We ran r2SCAN+rVV10 on the (110) surface of rutile (P42/mnm) GeO2 (unpassivated, minimum-energy termination among those tried) (remark: not checked against measurements) and found that its surface free energy is 1.46 J/m².
We ran r2SCAN+rVV10 on the (10-10) surface of α (corundum, R-3c) Ga2O3 (in H2O at Δμ = -1.0 eV (reference: free H2O molecule at 0 K), lowest-γ termination found) (remark: this method missed its lab check) and found that its surface free energy is 1.19 J/m².